1. GaCrO3 [R-3]: r2SCAN+U ρ 5.81 g/cm^3, formation energy ΔE$_{cp}$ relative to the most competing phases 13 meV per atom
2. CuPN2 [I-42d]: r2SCAN ρ 5.32 g/cm^3, formation energy ΔE$_{cp}$ relative to the most competing phases 16 meV per atom, cohesive energy E$_{c}$ 4.48 eV per atom